DFT results

## ZnSn(SO₄)₂ (R-3, No. 148)
r²SCAN results
shear modulus G: 33.3 GPa
modulus of elasticity: 86.4 GPa
Poisson's ratio ν: 0.30
crystal density: 4.42 g/cm³
bulk modulus −V(∂P/∂V): 68.7 GPa
universal anisotropy index A^U: 0.25

## K3Ac2NpSe6 (C2/m)
r2SCAN+rVV10 shifted to the HSE06 gap results
long-wavelength refractive index: 2.17
high-frequency dielectric constant: 4.69
refractive index n (λ = 589 nm): 2.29
long-wavelength Δn: 0.146
optical anisotropy Δn (589 nm): 0.217
photon energy at which the direct absorption coefficient reaches 1 μm⁻¹: 2.65 eV

## indium arsenate (Cmcm, No. 63)
HSE06 results
calculated bandgap energy: 3.49 eV

## ferric arsenate (P3₁21, No. 152)
r2SCAN+U results
effective mass of electrons: 28.00 m_0